PET-OMat-S (machine-learned potential) predicts that scheelite strontium tungsten oxide (No. 88) (under uniaxial strain of +3% in the [110] direction) has a V/N of 15.5 Å3/atom.
r2SCAN+SOC predicts that Cs2Ca2H2Cl3F (No. 67) has a V/N of 25.7 Å3/atom.
PET-MAD-S 1.6+D3(BJ) (machine-learned potential) predicts that Ge13SiC2 (No. 8) (under uniaxial strain of -2% in the [001] direction) has a V/N of 19.1 Å3/atom.
vdW-DF2 gives TaCoGe2 (No. 129) a V/N of 16.1 Å3/atom.
MACE-MPA-0+D3(BJ) (machine-learned potential) predicts that C18H10Cl2O2Se2 (No. 2) (at 1 GPa) has a V/N of 11.4 Å3/atom.
r2SCAN predicts that Cd2SnZn2Te5 (No. 8) (Cm atomic arrangement with 53% mixed pairs) has a V/N of 33.7 Å3/atom.
r2SCAN+D3(BJ) predicts that NbSn2SSe5 (P3m1) (at 1.5 GPa) has a V/N of 23.2 Å3/atom.
PET-OMat-S (machine-learned potential) predicts that CuMo8 (No. 139) has a V/N of 15.4 Å3/atom.
PBEsol predicts that CaLaCuAsP (No. 8) has a V/N of 24.2 Å3/atom.
r2SCAN+D3(BJ) predicts that Sn2SSe3 (No. 156) has a V/N of 24.5 Å3/atom.
SevenNet-0 (machine-learned potential) gives MnAu5 (No. 59) (biaxially strained by +2.4% in the (100) plane) a V/N of 17.6 Å3/atom.
PBEsol predicts that InGaPSb (No. 115) has a V/N of 26.9 Å3/atom.
HSE06 gives HfTi3N2 (P4mm) (+1.5% uniaxial strain along [001]) a V/N of 13.0 Å3/atom.
r2SCAN+SOC gives BaAgAl2 (No. 166) a V/N of 27.0 Å3/atom.
OFR2 predicts that Fe5Si (No. 189) has a V/N of 10.3 Å3/atom.
PBEsol predicts that Ba2PbMoO6 (No. 87) has a V/N of 15.7 Å3/atom.